| compound | space group | case | method | EA [eV] | observed |
|---|---|---|---|---|---|
| ruthenium titanium silicide (Ru2TiSi) | Fm-3m, #225 | (111)-oriented surface, Ru-terminated, with Si beneath, from the bulk band edges | DFT-r2SCAN | 3.71 | - |
| rock salt BaTe(100) slab | Fm-3m, #225 | BaTe-terminated, with BaTe beneath, from the bulk band edges | DFT-HSE06 | 2.48 | BaTe (cubic, Fm-3m): electron affinity = 1.43 eV (298 K) |
| MgGeAs2 | I-42d | (001) surface, ending in half a plane of As over MgGe, from the bulk band edges | DFT-r2SCAN | 4.08 | - |
| tetragonal Ge2Lu2O7(100) slab | - | O-terminated, with O, O and LuGeO beneath, from the bulk band edges | DFT-r2SCAN | 4.31 | - |
| InF3 | R-3c | (0001) surface, ending in half a plane of F over In, from the bulk band edges | DFT-r2SCAN | 6.64 | - |
| yttrium molybdenum boride (YMoB4) | Pbam, #55 | (100)-oriented surface, terminated by B (out of YMoB), with B, YMo (out of YMoB), B, B, B, B, YMoB, B, B, YMoB and B beneath, from the bulk band edges | DFT-r2SCAN | 4.14 | - |
| β-GeSe2(001) slab | P2_1/c, #14 | terminated by 3 Se, with 2 Se beneath, from the bulk band edges | DFT-HSE06 | 3.86 | - |
| tetragonal double perovskite CdO6Sr2W(001) slab | - | terminated by half a layer of Sr, with O beneath, from the bulk band edges | DFT-HSE06 | 0.57 | - |